Formula	Space group	Method	Reflectance at a wavelength of 450 nm [%]	Reflectance at a wavelength of 550 nm [%]	Reflectance at a wavelength of 633 nm [%]	Reflectance at a wavelength of 650 nm [%]
Zr12PtIn3	P4/mmm	r2SCAN	51	57	61	62
Ba$_{2}$Ga$_{7}$Si	No. 115	r2SCAN	62	59	59	59
BaCu$_{2}$Bi$_{2}$	No. 129	r2SCAN+rVV10	51	47	44	42
CaYRu$_{4}$	No. 216	r2SCAN	66	73	75	75
Er$_{6}$Cu$_{16}$Al$_{7}$	No. 225	r2SCAN	51	56	64	65
Ti$_{2}$Ir$_{3}$Pt$_{3}$	No. 47	r2SCAN	65	64	63	62
Ca$_{12}$Bi$_{4}$N$_{3}$Se	No. 229	r2SCAN+rVV10	35	33	29	28
CrMnNi$_{2}$	No. 119	r2SCAN	61	57	58	58
CaNb$_{2}$Rh$_{3}$	No. 123	r2SCAN	52	47	52	52
BaRh$_{6}$Ge$_{4}$	No. 187	r2SCAN	49	54	58	58
Hf$_{3}$TiRu$_{4}$	No. 47	r2SCAN	52	53	55	55
Cu3Zn4Al	C2/m	r2SCAN	71	69	66	65
Ca$_{2}$Cu$_{6}$Sb$_{5}$	No. 139	r2SCAN	52	51	49	48
β-Ag$_{2}$Te	-	r2SCAN	45	42	42	43
CaPdSn6	Amm2	r2SCAN	71	73	74	74
LaSc$_{2}$NiRh$_{2}$Sn$_{3}$	No. 38	r2SCAN	52	51	53	53